GeSb4Te4 (No. 164) | r2SCAN+rVV10 | E_f: -0.07 eV per atom
ordered CsDySe0.5S1.5 (No. 166), (0001) surface plane | r2SCAN+rVV10 | γ_surf: 0.53 J m⁻²